At the HSE06 level, Br substituting for S (site 1 of 2) in orthorhombic Pb₅S₂SeTe₂ [Imm2, No. 44] (doped with 25% bromine) shows a theoretical width of the largest electronic gap close to EF of 0.671 eV and a theoretical ε(lowest unoccupied) − ε(highest occupied) of 0.000 eV.
At the r2SCAN level, the (010) surface of monoclinic Zr₂Ti₃RuN₆ [C2/m, No. 12] (slab thickness = 9.2 Å) shows a work function of 2.99 eV.
According to HSE06, PtZn7Ag [Fmm2] has a heat of formation of -0.19 eV atom⁻¹.
According to r2SCAN+SOC, Zr substituting for Ta (site 3 of 3) in monoclinic Ta₅Mo₃ [C2/m, No. 12] (site fraction 1/15) has a DOS within ~0.4 eV of EF of 0.819 states/eV per atom.